orthorhombic InZn₆Ag [Pmm2, orthorhombic]
functional: r2SCAN
principal component of the electric field gradient at the silver site: 2.90 ×10²¹ V/m²
asymmetry parameter of the electric field gradient at Ag: 0.73
principal component of the electric field gradient at the indium site: 6.01 ×10²¹ V/m²
asymmetry parameter of the electric field gradient at In: 0.12
absolute value of eQV_zz/h at the indium nucleus: 112 MHz
frequency of the uppermost In NQR line: 18.7 MHz

orthorhombic ZnAuZrSc [Pmm2, orthorhombic]
functional: r2SCAN
principal component of the electric field gradient at the scandium site: -0.65 ×10²¹ V/m²
asymmetry parameter of the electric field gradient at Sc: 0.07
absolute value of eQV_zz/h at the scandium nucleus: 3.46 MHz
frequency of the uppermost Sc NQR line: 0.742 MHz
principal component of the electric field gradient at the zirconium site: 1.04 ×10²¹ V/m²
asymmetry parameter of the electric field gradient at Zr: 0.66

hexagonal PbSc₄C₂S [P-6m2, hexagonal]
functional: r2SCAN
principal component of the electric field gradient at the lead site: -84.4 ×10²¹ V/m²
asymmetry parameter of the electric field gradient at Pb: 0.00
principal component of the electric field gradient at the carbon site: 0.41 ×10²¹ V/m²
asymmetry parameter of the electric field gradient at C: 0.00
principal component of the electric field gradient at the sulfur site: 2.19 ×10²¹ V/m²
asymmetry parameter of the electric field gradient at S: 0.00

hexagonal In₃NiY₃Si₂ [P-62m, hexagonal]
functional: r2SCAN
principal component of the electric field gradient at the yttrium site: -1.40 ×10²¹ V/m²
asymmetry parameter of the electric field gradient at Y: 0.58
principal component of the electric field gradient at the nickel site: 1.52 ×10²¹ V/m²
asymmetry parameter of the electric field gradient at Ni: 0.00
absolute value of eQV_zz/h at the nickel nucleus: 5.96 MHz
frequency of the uppermost Ni NQR line: 2.98 MHz